DFT results

With PBEsol, we obtain for Ta2W5 intermetallic [I4/mmm, No. 139] a ΔHf of -0.06 eV per atom.

Calculations on Cd6SSe5 [P3m1] with PBEsol yield a ΔHf of -0.58 eV per atom.

With HSE06+D3(BJ), we obtain for I4BrF3 [Imm2] a ΔHf of -0.80 eV per atom.

With r2SCAN, we obtain for ScYPt2 [P4/mmm] a ΔHf of -1.30 eV per atom.

Calculations on NbIr3 [P63/mmc] with MACE-MPA-0 (machine-learned potential) yield a ΔHf of -0.56 eV per atom.

Calculations on Ba2SrCa [F-43m] with MACE-MPA-0 (machine-learned potential) yield a ΔHf of 0.02 eV per atom.

Calculations on ScYInGa [P4mm] with HSE06 (remark: doubtful: it includes the strain energy of another functional's geometry) yield a ΔHf of -0.58 eV per atom.

Calculations on the strontium bismuth oxide Sr2Bi2O7 [Imma, No. 74] with r2SCAN yield a ΔHf of -1.88 eV per atom.

With PBEsol, we obtain for the hafnium zirconium titanium sulfide HfZrTiS6 [P3m1, No. 156] (remark: doubtful: it includes the strain energy of another functional's geometry) a ΔHf of -1.50 eV per atom.

With r²SCAN-L, we obtain for NbWSeTe3 [P3m1] (remark: doubtful: it includes the strain energy of another functional's geometry) a ΔHf of -0.40 eV per atom.

Calculations on AlTlP2 [I-42d] with PBEsol yield a ΔHf of -0.18 eV per atom.

With PBEsol, we obtain for S2SeSn4Te [Cm, No. 8] a ΔHf of -0.40 eV per atom.